| crystal | space group | theory | remark | result |
|---|---|---|---|---|
| Zr3Co3Zn2Hg | Amm2 | DFT-r2SCAN | doubtful | mean atomic volume 16.2 Å3/atom |
| Sc2HfPd | P4/mmm | DFT-PBEsol | - | density of states within about 0.2 eV of the Fermi energy 1.141 states/eV per atom; avg. Fermi velocity v_F 2.912 10⁵ m/s; Voigt–Reuss–Hill shear modulus 46.12 GPa; Young's modulus (Voigt–Reuss–Hill average) 119.5 GPa; elastic stiffness c11 166.8 GPa; elastic stiffness c12 62.07 GPa |